DFT results

Calculations on magnesium impurity at the CSL Σ5 (210)[001] symmetric tilt boundary in fcc copper (most stable site, one solute atom per 0.86 nm²) with r2SCAN yield a shortest Mg–Cu interatomic distance involving the solute of 2.67 angstrom, a Bader charge of solute Mg of 1.58 e and an atomic volume of the Mg solute (Voronoi) of 14.4 Å^3.